Calculated properties

r2SCAN ΔSCF on r2SCAN+rVV10 geometries run on bare CoSi2(111) slab whose topmost trilayer is Si–Co–Si, Cl atom (bonded to Ga, and to Si of the surface; one of 2 alike) of intact adsorbed GaCl3, adsorbed at an areal density of 0.91/nm² (remark: its lab check passed, but had no case like this; partly dissociated, with a bond stretched by over 18%; at best metastable, as a reacted form is lower) finished: Cl 2p3/2 binding energy (referenced to the Fermi level, calibrated to one measured line) = 198.69 eV